Calculated properties

At the optB88-vdW on rev-vdW-DF2 geometries level, an ordered monolayer of the phosphonic acid C11H26NO3P (R-PO(OH)2 → RPO3H* + ½ H2, R = 11-aminoundecyl) on clean Co(0001) (coverage 3.81 molecules nm⁻², 1 per surface cell) (remark: not checked against measurements; uncertain by about 0.2 μB) shows a coating-induced spin moment change of the ferromagnetic slab of 0.1 μB per molecule. According to rev-vdW-DF2, an ordered monolayer of the sulfonic acid C12H26O3S (R-SO3H → RSO3* + ½ H2, R = dodecyl) on clean Ni(111) (coverage 3.85 molecules nm⁻², 1 per surface cell) (remark: not checked against measurements; uncertain by about 0.2 μB) has a coating-induced spin moment change of the ferromagnetic slab of 0.2 μB per molecule.